First-principles data

According to r2SCAN+rVV10, the band of the Ge-H stretch of GeH bonded to three Ge (one mode per cell) at the reacting site before the step Ge-H* + HfCl4 → Ge-HfCl3* + HCl on Ge(111), with one H on each top Ge atom (1.2 nm² cell) (remark: not checked against measurements; this method's intensities are noisy on Si and Ge, and weak ones by twofold or more) has an infrared band strength per cell for out-of-plane polarisation of 28 km/mol.
According to HSE, a missing N atom complexed with a C substitutional on N in wurtzite aluminium nitride [P6<sub>3</sub>mc, no. 186] (charge +1, spin 1/2, about Cs symmetry, nucleus: Al with 2 N at 1.84 Å and 1 C at 1.85 Å, 3.47 Å from the atom with the most spin) has a quadrupole coupling constant C<sub>Q</sub>(²⁷Al) of 28.2 MHz, a nuclear quadrupole coupling asymmetry η of 0.37, a Voronoi spin population of the atom of 0.057 electrons, a s-orbital spin population in the atom's PAW sphere of -0.002 electrons, a spin-up minus spin-down p occupation in the atom's PAW sphere of 0.004 electrons and a N<sub>d</sub>↑ − N<sub>d</sub>↓ in the atom's PAW sphere of 0.005 electrons.
According to RPBE//rev-vdW-DF2, the reaction Ni(CH3CH(CH3)NC(CH2)NCH(CH3)CH3)(iPr-amd)* → Ni(iPr-amd)* + CH3CH(CH3)NC(CH2)NCH(CH3)CH3* on Si-terminated NiSi2(111) (iPr-amd: N,N'-diisopropylacetamidinate) (remark: close to its periodic image, so may depend on the cell's size) has a forward barrier E<sub>a</sub>,fwd, referenced to the adsorbed reactant of 0.09 eV.
At the HSE06 ΔSCF on r2SCAN geometries level, an In atom (neighbours O at 2.13, 2.19, 2.20 and 2.23 Å; H at 1.76 Å; nearest metal In at 3.26 Å; 1.76 Å from the defect) at an O vacancy holding one H (charge -1; as H on metal; the missing O was bonded to 3 In; nearest metals In at 2.1 Å, In at 2.4 Å, In at 2.5 Å, In at 3.2 Å and In at 3.6 Å) in a-In<sub>2</sub>O<sub>3</sub> (remark: not checked against measurements; a learned potential made the glass; it may ionize in a larger cell; metals trap two of the electrons, and in HSE06 such forms are almost never as stable as charge +1; includes a lasting rearrangement of the glass; without the cell's charged background, about 0.2 eV higher per unit of positive charge) shows an In 3d binding energy relative to the average for indium in the defect-free film of 0.21 eV.
According to LAK on r2SCAN geometries, a Zn atom (bonded to 5 O at 2.01 to 2.19 Å) in amorphous indium gallium zinc oxide with an atomic ratio of In:Ga:Zn = 5:1:6 (pristine, quenched model 2) (remark: such values missed their lab check; a learned potential made the glass) has a ⁶⁷Zn quadrupolar coupling constant C_Q of 10.5 MHz.
At the HSE06 ΔSCF on r2SCAN+rVV10 geometries level, a C atom (in C2H5; bonded to 2 H and C, and to Si of the surface) of reacted C2H4 (turned into C2H5 (with H from the slab, on Si)) on Si<sub>0.5</sub>Ge<sub>0.5</sub>(100)-2×1 with 1 ML of H (one on every dimer atom) (surface concentration Γ = 0.82 nm⁻²) (remark: not checked against measurements; one random arrangement of the alloy; other products may be lower) shows a chemical shift ΔE<sub>b</sub> of the carbon 1s binding energy relative to carbon bonded to 2 hydrogen atoms and to carbon in C<sub>2</sub>H<sub>4</sub> vapour of -2.06 eV.
According to PBE0-D3(BJ)//ωB97X-D3(BJ), the gas-phase ion-pair formation e⁻ + W(O)Me → WO⁺ + CH3⁻ + e⁻ (remark: not checked against measurements) has a 0 K thermochemical limit for the reaction of 10.73 eV.
According to HSE06 ΔSCF on r2SCAN geometries, an O atom (neighbours Zn at 1.92 Å (which has 4 O), Ga at 1.99 Å (5 O), In at 2.05 Å (4 O), Zn at 2.14 Å (5 O); 1.76 Å from the defect) at an O vacancy (charge +2; the missing O was bonded to 2 In and 2 Zn; nearest metals Zn at 1.6 Å, Zn at 1.9 Å, In at 2.5 Å, In at 2.6 Å and Ga at 3.0 Å) in amorphous InGaZnO4 (cooled at 270 K/ps) (remark: not checked against measurements; a learned potential made the glass; includes a lasting rearrangement of the glass; without the cell's charged background, about 0.2 eV higher per unit of positive charge) has an O 1s binding energy relative to the average for oxygen in the defect-free film of 0.33 eV.
According to scalar-relativistic r2SCAN, an isolated pair of neutral Ba and Os atoms (lowest electronic state found, positive if the Os end is positive) has an electric dipole moment μ(r = 0.4 Å) of -3.67 D, an electric dipole moment μ(r = 0.45 Å) of -4.93 D, an electric dipole moment μ(r = 0.5 Å) of -2.57 D, an electric dipole moment μ(r = 0.6 Å) of -3.30 D, an electric dipole moment μ(r = 0.7 Å) of -4.57 D and an electric dipole moment μ(r = 0.8 Å) of -2.79 D.
At the RPBE level, the Al–vacancy pair in nickel [Fm-3m, no. 225] (in the lowest-energy configuration along its migration path) shows a site-projected magnetic moment at the solute, μ<sub>solute</sub> of -0.1 Bohr magnetons and a change in total magnetic moment due to the defect of -2.9 Bohr magnetons.
According to r2SCAN+rVV10//rev-vdW-DF2, SiBr<sub>2</sub>Cl<sub>2</sub> surface species on a Mo<sub>5</sub>Si<sub>3</sub>(110) slab with silicon termination (remark: the same calculation in rev-vdW-DF2 missed its lab check) has a chemisorption or physisorption energy (negative if bound) of -0.50 eV and an E<sub>form</sub> using HCl, SiH<sub>4</sub>, HBr and H<sub>2</sub> gases as references of -3.72 eV.
According to DD-PBE0 on HSE06 geometries, vanadium at an interstitial site in c-elemental silicon (charge 0, spin 5/2, about Td symmetry, nucleus: Si with 4 Si at 2.35 to 2.36 Å, 5.95 Å from the atom with the most spin, mean of 12 alike) (remark: the ground state is unsure) has a Voronoi spin population of the atom of 0.015 electrons.
According to r2SCAN+rVV10, a free-standing (101) film of 4 cation layers cut from anatase (I41/amd) TiO2 (2×1 cell, with 2 NH3 taken up on each face per 39 Å² cell) (remark: not checked against measurements; these methods wrongly put other TiO2 phases below rutile) has an energy relative to bulk rutile (P42/mnm) and isolated NH<sub>3</sub> at 0 K of -15.6 meV per cation and a bulk energy of the corresponding polymorph with respect to rutile (P42/mnm) of -4.3 meV per cation.
According to HSE, an O vacancy near the interface of HfO<sub>2</sub>/SiO<sub>2</sub> on Si(001) (2.1 Å into the amorphous SiO2 from interface 2, the first interface of SiO2 with HfO2, at a site bonded to 2 Si) (remark: one site in one model) has a total spin moment in charge state +2 of 0.00 Bohr magnetons and a d<sub>min</sub>(Si–Si) across the vacancy, q = +2 of 4.65 Å.
At the ωB97M-V/SMD//B3LYP-D4 level, the first intermediate in the aqueous cleavage of the Si-Si bond of Si(SiH3)2F-SiH3 (a cluster model of silicon) by OH⁻ (3 further explicit waters, etchant at 1 mol/L, associative path; at this point: adduct) shows a WBI(Si–Si_leaving) of 0.95, an IAO net charge q(Si) of the central atom of 0.60 e, a leaving-silicon IAO charge of 0.35 e and a Si-O Wiberg bond order (new bond) of 0.47.
At the HSE06 ΔSCF level, an Al atom (bonded to 1 H at 1.61 Å and 4 O at 1.79 to 1.96 Å; bonded to the added H; 1.1 Å into the amorphous Al2O3 from the interface) at interstitial H (charge -1; 2.0 Å into the amorphous Al2O3 from the interface) in a stack of amorphous ZrO<sub>2</sub>/amorphous Al<sub>2</sub>O<sub>3</sub> heterostructure (remark: atoms' shifts narrowly missed their lab check; one small model of the interface; includes a wider rearrangement of the stack; the frozen core made Al's shifts 12% off in test molecules) shows a ΔE<sub>B</sub>(Al 2p) relative to the same atom in the defect-free system of -1.03 eV.
At the rev-vdW-DF2 level, cyclo[CH<sub>2</sub>CH<sub>2</sub>CH<sub>2</sub>CH<sub>2</sub>CHCH]* on Cu(111) (remark: this method missed its lab check) shows a chemisorption or physisorption energy (negative if bound) of -0.61 eV and a formation energy ΔE<sub>f</sub> with respect to gaseous CH<sub>4</sub> and H<sub>2</sub> of 4.62 eV.
According to HSE06 on r2SCAN+rVV10 geometries, N on the O sublattice at the 180° domain boundary on (010) in polar orthorhombic HfO<sub>2</sub> (Pca2_1, No. 29) (same tetragonal distortion in both domains, no polar-layer offset, q = -1, defect at nonpolar parent coordinates (0.25, 0.75, 0.25), 3-coordinate O site, 53 Å² of DW per defect, DW motion without O leaving its cation tetrahedron) (remark: not checked against measurements; uncorrected for its images' field, which can attract the wall) has an overall barrier to wall passage through the defect, lower-barrier direction of 0.425 eV and an overall activation energy for the domain wall to cross the defect, harder direction of 0.427 eV.
At the harmonic transition-state theory on optB88-vdW//rev-vdW-DF2 level, the dissociation of adsorbed AlHF into adsorbed AlF and H on Ir(111) (remark: the same calculation in rev-vdW-DF2 missed its lab check on barriers; a bond is so stretched that an adsorbate may be little more than its pieces; no saddle was found on the path) shows a log10 k<sub>fwd</sub> (s⁻¹) at 200 °C of 11.6, a log10 k<sub>fwd</sub> (s⁻¹) at 300 °C of 12.0 and a log10 k<sub>fwd</sub> (s⁻¹) at 400 °C of 12.3.
At the harmonic transition-state theory on r2SCAN+rVV10//rev-vdW-DF2 level, the decomposition of surface-bound NH<sub>3</sub> to surface-bound NH<sub>2</sub> and H on Mo(110) with 10.7 coadsorbed F atoms per nm² (1.12 nm² surface supercell) (remark: the same calculation in rev-vdW-DF2 missed its lab check on clean surfaces' barriers; the layer has a lower arrangement that the search missed; the barrier may be too high, as the path starts above the reactants' lowest state) shows a log10 k<sub>fwd</sub> (s⁻¹) at 200 °C of 3.5, a log10 k<sub>fwd</sub> (s⁻¹) at 300 °C of 5.0, a log10 k<sub>fwd</sub> (s⁻¹) at 400 °C of 6.2 and a log10 of the reverse rate constant in s⁻¹ at 300 °C, per site at unit coverages of -0.1.
At the r2SCAN+rVV10 level, iron atom replacing molybdenum next to a missing sulfur atom in a free-standing 2H-MoS<sub>2</sub> monolayer (remark: not checked against measurements) shows a formation energy when neutral (from bcc Fe, bcc Mo and α-S) of 5.11 eV.
At the PBEsol on r2SCAN+rVV10 geometries level, polar orthorhombic Pca2₁ HfO<sub>2</sub> with an O vacancy at the 180° domain wall on (100) (with the tetragonal pattern reversed and the polar layers in register, charge 0, defect at (0.25, 0.75, 0.25) of the non-polar parent's cell, 3-fold O site, one defect per 51 Å² of wall) (remark: not checked against measurements; the wall slides freely from some places) shows a trapping energy of the defect at the domain wall, positive if attractive of 0.326 eV.
At the B3LYP-D4/C-PCM level, the first transition state for H<sub>3</sub>PO<sub>4</sub>-assisted hydrolysis of the Si–N bond in the silicon nitride cluster model Si(NH<sub>2</sub>)<sub>3</sub>-NHSiH<sub>3</sub> in aqueous solution (3 further explicit waters, etchant at 1 mol/L, associative path; at this point: Si-O forms) shows a distance between the central Si and the leaving N of 1.707 Å, an imaginary frequency (absolute value) of 107 cm-1, a forming Si–O bond distance of 2.433 Å and an angle θ between the incipient bond and the bond to the leaving group (LG) of 83 deg.
According to B2GP-PLYP-D3(BJ)//ωB97X-D3(BJ), the gas-phase dissociative ionization e⁻ + MoSF4 → MoF4⁺ + S + 2 e⁻ (remark: not checked against measurements) has a 0 K thermochemical limit for the reaction of 13.57 eV.